r2SCAN+rVV10 run on HfO2 (111) [Fm-3m]/Li2O (111) [Fm-3m] finished: work of separation = 0.708 J/m², shortest distance across = 1.82 Å, interface dipole = 2.62 eV